clean Si(001)-2×1 with +3.0% in-plane biaxial strain, neutral N atom on Si's site, 2.51 nm² surface cell / r2SCAN+rVV10 (remark: a bare dimer is flat rather than buckled in some state; includes a rearrangement of the surface; on this stretched face a flat dimer may be lower; the dopant has lost some of that site's bonds) / bond length averaged over all bonds from a second-atomic-layer N atom to the host lattice 1.80 angstrom